Calculated properties

Task: estimate the CCSD(T)//ωB97X-D3(BJ) result for GeF(OH)$_2$ → Ge(OH)$_2$ + F (gas phase) (remark: not checked against measurements).
Answer: 0 K bond dissociation energy 3.10 eV

Q: What does B2GP-PLYP-D3(BJ)//ωB97X-D3(BJ) give for the gas-phase dissociation CF3CH2OH → OCH2CF3 + H (parent molecule: 2,2,2-trifluoroethanol) (remark: not checked against measurements)?
A: The 0 K bond dissociation energy is 4.44 eV.

Q: What does B2GP-PLYP-D3(BJ)//ωB97X-D3(BJ) give for the gas-phase dissociation Ru(PhEt)(C4H6) → Ru(PhEt) + 1,3-C4H6 (PhEt: ethylbenzene, ligand: butadiene) (remark: not checked against measurements)?
A: The 0 K bond dissociation energy is 3.96 eV.

Task: estimate the CCSD(T)//ωB97X-D3(BJ) result for the loss of N$_2$ from W(CO)$_2$(N$_2$) to give W(CO)$_2$ in the gas phase (remark: not checked against measurements; some of this molecule's thresholds have a large triples correction).
Answer: 0 K bond dissociation energy 1.33 eV

Task: estimate the ωB97M-V//ωB97X-D3(BJ) result for the gas-phase dissociation GaMe3(OH2) → GaMe3 + H2O (remark: not checked against measurements).
Answer: 0 K bond dissociation energy 0.38 eV

Q: What does r²SCAN-D4//ωB97X-D3(BJ) give for the gas-phase dissociation ZrF4(py) → ZrF3(py) + F (py: pyridine) (remark: not checked against measurements)?
A: The 0 K bond dissociation energy is 6.35 eV.

Task: estimate the B2GP-PLYP-D3(BJ)//ωB97X-D3(BJ) result for NbF$_2$Cl → NbF$_2$ + Cl (gas phase) (remark: not checked against measurements).
Answer: 0 K bond dissociation energy 4.38 eV

Q: What does ωB97M-V//ωB97X-D3(BJ) give for the gas-phase dissociation RhCp(CO)(PMe3) → Rh(CO)(PMe3) + Cp (remark: not checked against measurements)?
A: The 0 K bond dissociation energy is 3.60 eV.

Task: estimate the B2GP-PLYP-D3(BJ)//ωB97X-D3(BJ) result for the gas-phase dissociation Al(MeCp)Me → AlMe + MeCp (remark: not checked against measurements).
Answer: 0 K bond dissociation energy 1.95 eV

Task: estimate the ωB97M-V//ωB97X-D3(BJ) result for the gas-phase dissociation InBr3(PMe3) → InBr3 + PMe3 (remark: not checked against measurements).
Answer: 0 K bond dissociation energy 1.43 eV

Task: estimate the CCSD(T)//ωB97X-D3(BJ) result for the gas-phase dissociation SnMe2Br2 → SnMeBr2 + CH3 (remark: not checked against measurements).
Answer: 0 K bond dissociation energy 2.89 eV

Q: What does ωB97M-V//ωB97X-D3(BJ) give for OsS$_3$ → OsS$_2$ + S (gas phase) (remark: not checked against measurements)?
A: The 0 K bond dissociation energy is 4.68 eV.

Q: What does r²SCAN-D4//ωB97X-D3(BJ) give for the gas-phase dissociation Mo(NtBu)Br2 → MoBr2 + NtBu (remark: not checked against measurements)?
A: The 0 K bond dissociation energy is 4.86 eV.

Q: What does r²SCAN-D4//ωB97X-D3(BJ) give for NbI$_3$ → NbI$_2$ + I (gas phase) (remark: not checked against measurements)?
A: The 0 K bond dissociation energy is 3.02 eV.

Task: estimate the B2GP-PLYP-D3(BJ)//ωB97X-D3(BJ) result for the loss of PH$_3$ from W(CO)(PH$_3$) to give W(CO) in the gas phase (remark: not checked against measurements; a ground state's spin is unsure).
Answer: 0 K bond dissociation energy 1.82 eV

Task: estimate the ωB97M-V//ωB97X-D3(BJ) result for the gas-phase dissociation MoO2Cl(NH2) → MoOCl(NH2) + O (remark: not checked against measurements; unsure, as CCSD(T) disagrees; a ground state's spin is unsure).
Answer: 0 K bond dissociation energy 6.17 eV

Q: What does ωB97M-V//ωB97X-D3(BJ) give for the loss of OH from B$_2$(OH)$_4$ to give HOBB(OH)$_2$ in the gas phase (parent molecule: tetrahydroxydiboron) (remark: not checked against measurements)?
A: The 0 K bond dissociation energy is 6.33 eV.

Task: estimate the r²SCAN-D4//ωB97X-D3(BJ) result for the loss of H$_2$O from InH$_3$(OH$_2$) to give InH$_3$ in the gas phase (remark: not checked against measurements).
Answer: 0 K bond dissociation energy 0.46 eV

Task: estimate the r²SCAN-D4//ωB97X-D3(BJ) result for the gas-phase dissociation SiHMe2 → SiMe2 + H (remark: not checked against measurements).
Answer: 0 K bond dissociation energy 3.04 eV

Q: What does CCSD(T)//ωB97X-D3(BJ) give for the gas-phase dissociation CF2ICF2I → CF2I + CF2I (parent molecule: tetrafluoro-1,2-diiodoethane) (remark: not checked against measurements)?
A: The 0 K bond dissociation energy is 3.68 eV.

Task: estimate the CCSD(T)//ωB97X-D3(BJ) result for the loss of CO from RuCl(CO) to give RuCl in the gas phase (remark: not checked against measurements; a ground state's spin is unsure).
Answer: 0 K bond dissociation energy 1.92 eV

Q: What does r²SCAN-D4//ωB97X-D3(BJ) give for the gas-phase dissociation BH(OtBu) → BH + OtBu (remark: not checked against measurements)?
A: The 0 K bond dissociation energy is 5.48 eV.

Q: What does r²SCAN-D4//ωB97X-D3(BJ) give for SO$_2$Br → SO$_2$ + Br (gas phase) (remark: not checked against measurements)?
A: The 0 K bond dissociation energy is 0.47 eV.

Task: estimate the B2GP-PLYP-D3(BJ)//ωB97X-D3(BJ) result for the gas-phase dissociation MoF5(NHtBu) → MoF4(NHtBu) + F (remark: not checked against measurements).
Answer: 0 K bond dissociation energy 3.35 eV

Q: What does B2GP-PLYP-D3(BJ)//ωB97X-D3(BJ) give for the gas-phase dissociation BF3(SMe2) → BF3 + Me2S (remark: not checked against measurements)?
A: The 0 K bond dissociation energy is 0.38 eV.

Task: estimate the ωB97M-V//ωB97X-D3(BJ) result for the gas-phase dissociation Hf(OMe)4(AsH3) → Hf(OMe)4 + AsH3 (remark: not checked against measurements).
Answer: 0 K bond dissociation energy 0.06 eV

Q: What does PBE0-D3(BJ)//ωB97X-D3(BJ) give for the gas-phase dissociation WO2Et2 → W(O)Et2 + O (remark: not checked against measurements; a ground state's spin is unsure)?
A: The 0 K bond dissociation energy is 7.56 eV.

Q: What does B2GP-PLYP-D3(BJ)//ωB97X-D3(BJ) give for AlHF → AlH + F (gas phase) (remark: not checked against measurements)?
A: The 0 K bond dissociation energy is 5.31 eV.

Q: What does ωB97M-V//ωB97X-D3(BJ) give for the gas-phase dissociation Mo(cod)(CO)2 → Mo(CO)2 + cod (cod: 1,5-cyclooctadiene) (remark: not checked against measurements; a ground state's spin is unsure)?
A: The 0 K bond dissociation energy is 2.85 eV.

Q: What does r²SCAN-D4//ωB97X-D3(BJ) give for WFCl$_4$ → WFCl$_3$ + Cl (gas phase) (remark: not checked against measurements)?
A: The 0 K bond dissociation energy is 3.27 eV.

Q: What does B2GP-PLYP-D3(BJ)//ωB97X-D3(BJ) give for the gas-phase dissociation Hdmamp → (CH3)2NCH2C(CH3)2 + OH (parent molecule: 1-dimethylamino-2-methyl-2-propanol) (remark: not checked against measurements)?
A: The 0 K bond dissociation energy is 3.93 eV.

Task: estimate the r²SCAN-D4//ωB97X-D3(BJ) result for the gas-phase dissociation WO2(NH2)2 → WO(NH2)2 + O (remark: not checked against measurements).
Answer: 0 K bond dissociation energy 7.51 eV